Computed values

rock salt AgCl (Fm-3m, cubic); an optimally tuned hybrid (PBE-based, with a spin-orbit correction); computed energy difference ΔE_g between the smallest direct and fundamental band gaps using the optimally tuned (OT) hybrid: 2.21 eV